formula; space group; method; calculated largest spacing between adjacent energy levels near the Fermi level [eV]; calculated electronic gap between occupied and empty levels [eV]; expt.
ordered Ge0.5Si2.5N4; #6; PBE; 3.926; 3.926; -
gallium antimonide; -; HSE06; 0.848; 0.848; band gap = 0.7 eV (cubic, 300 K)